DFT results

DFT (PBEsol) predicts that scandium silicide (Sc$_2$Si) [No. 62] has a computed band gap of 0.00 eV.
r2SCAN meta-GGA predicts that intermetallic TaMn$_2$Pt$_9$ [No. 123] has a volume of 15.2 Å³ per atom.
r2SCAN meta-GGA gives Tb$_{2}$GeSi [Amm2, no. 38] a width of the hyperbolic range of photon energy of 0.47 eV, a chroma C* of 4, a lightness L* of 71, a redness a* of 2, a yellowness b* of -3 and a least plasma energy over polarisations of 1.96 eV.
r²SCAN with independent particles and HSE06's gap gives ordered GaSb$_{0.5}$As$_{0.5}$ [No. 122] (gap: HSE06, wavelength: 589, thickness: 500) a spread of the onset of absorption between polarisations of 0.04 eV, an absorption coefficient at 589 nm of 5.76 per μm, a limiting solar efficiency of a film 500 nm thick of 29.2 % and an electronic permittivity by independent particles of 12.02.
r2SCAN meta-GGA predicts that Sn2Te5 [C2/m] has a shear modulus of 16 GPa and a Young's modulus of 41 GPa.
r2SCAN meta-GGA gives lithium magnesium germanide (LiMgGe) [No. 216] a density of 2.79 g/cm³, an energy above competing phases of 156 meV/atom, a cohesive energy of 2.60 eV/atom and a states at Fermi level of 0.55 per eV per atom.
r²SCAN+rVV10 predicts that the (0001) surface of Cs2Ga6Ge3Te14 [P-3m1] has a surface energy of 0.29 J/m².
r2SCAN meta-GGA predicts that calcium lanthanum silver fluoride (Ca$_2$LaAgF$_8$) [No. 123] has a volume of 14.6 Å³ per atom.
r²SCAN, from the Fermi surface gives In4SbS8 [F-43m] a mean plasma frequency of 2.05 eV.
r2SCAN meta-GGA gives hafnium titanium carbide (Hf$_2$TiC$_3$) [No. 164] a shear modulus of 189 GPa and a Young's modulus of 453 GPa.
r2SCAN meta-GGA predicts that calcium rhodium oxide (CaRhO$_3$) [No. 63] (remark: the magnetic order is undecided) has a largest atomic moment of 0.49 μB, a magnetisation of 0.21 T, a size of the spin polarisation at Fermi level of 100 % and a lead of parallel spins over the best other order of 2 meV per magnetic atom.
r2SCAN meta-GGA gives the (311) surface of Li5Mg2Ag5 [C2/m] a work function of 3.57 eV.
r²SCAN+rVV10, for the best-conducting or the mean polarisation predicts that rhodium phosphide (Rh$_3$P$_2$) [No. 115] (remark: above a zero of ε1 at 1.02 eV that is too damped to count) has an energy of the lowest plasmon for the best-conducting or the mean polarisation of 21.45 eV.
Meep, on r²SCAN+U with the gap of HSE06 predicts that barium gadolinium molybdenum oxide (Ba$_2$GdMoO$_6$) [No. 12] has a wire-grid extinction ratio at 248 nm of 16.4 dB and a wire-grid transmittance at 248 nm of 57 %.
r²SCAN+rVV10 gives Ga2BiAs [I-42d] a shear modulus of 35 GPa and a Young's modulus of 87 GPa.
r2SCAN meta-GGA predicts that intermetallic Sr$_3$ZnIn [No. 11] has a net magnetic moment of 0.00 μB per atom.